First-principles data

- In4SeS [No. 38]: GGA-PBEsol formation enthalpy -0.3 eV atom⁻¹